Within r²SCAN+D4, CClHgNS in #62 is found to have a mass density of 4.52 g/cm3 and a ΔE vs. competing phases of 265 meV per atom.
Within r²SCAN+rVV10, Br2I2Th in #74 is found to have a calculated energy gap of 2.77 eV.
Se2TlZr in #194 (no spin) was studied in r2SCAN, where its average volume per atom equals 25.4 A^3/atom.
Bi2K2Pd in #63 was studied in HSE06, where its calculated energy gap equals 0.67 eV.
Within HSE06, TlSe-type TlInS2 in I4/mcm is found to have a magnetization M of 0.00 μB/atom.
PdF2-type F2Ni was studied in a study of an altermagnet's splitting in HSE06 (with r²SCAN+U's k-mesh correction) (remark: from a coarse k-mesh), where its average altermagnetic spin splitting (HSE06) equals 0.022 eV.
Within HSE06, Cu2RbTaTe4 in #3 is found to have a magnetization M of 0.00 μB/atom.
Within HSE06+D3, LuTaO4 in I41/a is found to have a calculated energy gap of 6.09 eV.
Ba2O6TaTl in #225 was studied in r²SCAN+rVV10, where its ΔE vs. competing phases equals -40 meV per atom.
Y3Pt2Ge5 in Imm2 was studied in a learned potential, on a structure that the potential relaxed and DFT didn't, where its MLIP-relaxed volume (no DFT relaxation) equals 20.11 A^3/atom, its MLIP formation energy (MLIP-relaxed structure, no DFT relaxation) equals -0.852 eV/atom and its MLIP energy above competing phases (MLIP-relaxed structure, no DFT relaxation) equals 87 meV per atom.
Within HSE06, AsK2O5V in #28 is found to have a calculated energy gap of 1.01 eV.
Within r2SCAN, CuF6Sr2 in #4 is found to have a calculated energy gap of 2.32 eV.
IrSbY in #62 was studied in r2SCAN, where its average volume per atom equals 21.2 A^3/atom.
As3CoHf3Rh2 in #156 was studied in HSE06, where its calculated energy gap equals 1.31 eV.
Within HSE06, AsOsTe in #43 is found to have a calculated Eg (direct) of 2.00 eV.
Within r²SCAN+U, CsO6TeV in #74 is found to have a formation energy per atom of -1.85 eV/atom.
Within r2SCAN, Cs3SrF5 in Amm2 is found to have a formation energy per atom of -3.29 eV/atom.
Within r²SCAN+rVV10, SSeZr in #11 is found to have an average volume per atom of 24.4 A^3/atom.
Within r2SCAN, TlBO2 in R32 is found to have a magnetization M of 0.00 μB/atom.
CoMgSi in #74 was studied in r2SCAN, where its mass density equals 4.64 g/cm3, its ΔE vs. competing phases equals 69 meV per atom, its cohesive energy equals 3.95 eV/atom and its density of states at the Fermi energy equals 0.38 per eV per atom.
Co2PbSc2 in #127 was studied in r2SCAN, where its average volume per atom equals 17.9 A^3/atom.
Within r2SCAN, Co2Ni2B in Ibam is found to have an average volume per atom of 9.6 A^3/atom.
L21 AlFeNi2 was studied in PBEsol, where its formation energy per atom equals -0.30 eV/atom.
CuCrF6 in P-31c was studied in r²SCAN+U, where its calculated Eg (direct) equals 0.41 eV.